Calculated properties

crystal  symmetry  system  observed  theory  remark  result
tetragonal RhTi  -  +3.6% biaxial strain parallel to (001)  -  rSCAN  -  electronic DOS in a window of about ±0.2 eV centered on the Fermi energy 1.253 states/eV per atom; average v_F 3.645 10⁵ m/s
Sn2AuPd  P-3m1, trigonal  ε_[0001] = -1%, uniaxial  -  LAK  -  electronic DOS in a window of about ±0.2 eV centered on the Fermi energy 0.348 states/eV per atom; average v_F 9.801 10⁵ m/s; strain energy per atom 0.746 meV atom⁻¹; stress along the uniaxial loading direction (positive for tension) -0.990 GPa
ordered Ta0.6Nb0.4Ru  P4/mmm, tetragonal  -2% biaxial strain parallel to (110)  -  DFT-PBEsol  -  electronic DOS in a window of about ±0.2 eV centered on the Fermi energy 1.007 states/eV per atom; direction-averaged in-plane stress σ_ip (positive for tension) -6.431 GPa
CaMn2SbBi  P3m1, trigonal  -  -  RPBE  doubtful  electronic DOS in a window of about ±0.2 eV centered on the Fermi energy 0.325 states/eV per atom
TiC  Fm-3m  on the lattice of VC  unstrained TiC (Fm-3m): shear modulus 186 GPa (single crystal, 298 K, carbon-deficient, C/Ti 0.91), Young's modulus 440 GPa; unstrained TiC (NaCl structure, Fm-3m): C11 500 GPa, C44 175 GPa; unstrained TiC (cubic, Fm-3m): C12 113 GPa (single crystal, 298 K)  revPBE  -  electronic DOS in a window of about ±0.2 eV centered on the Fermi energy 0.139 states/eV per atom; shear modulus (VRH average) 230.0 GPa; VRH Young's modulus 576.8 GPa; elastic tensor component C11 813.7 GPa; elastic tensor component C12 179.1 GPa; elastic tensor component C44 185.0 GPa
TiRuBa2O6  P4/mmm, tetragonal  -  -  DFT-PBEsol  -  electronic DOS in a window of about ±0.2 eV centered on the Fermi energy 0.385 states/eV per atom; shear modulus (VRH average) 102.5 GPa; VRH Young's modulus 259.9 GPa; elastic tensor component C11 303.1 GPa; elastic tensor component C12 150.5 GPa; elastic tensor component C13 109.4 GPa
L12 SnPt3  Pm-3m, cubic  -2.25% biaxial strain parallel to (110)  -  DFT-PBEsol  -  electronic DOS in a window of about ±0.2 eV centered on the Fermi energy 0.304 states/eV per atom; average v_F 3.181 10⁵ m/s; strain energy per atom 14.71 meV atom⁻¹; direction-averaged in-plane stress σ_ip (positive for tension) -6.320 GPa
Sr2FeNbO6  P4/mmm  -  -  DFT-r2SCAN  -  electronic DOS in a window of about ±0.2 eV centered on the Fermi energy 0.131 states/eV per atom; maximum spin magnetic moment on a single atom 4.017 Bohr magnetons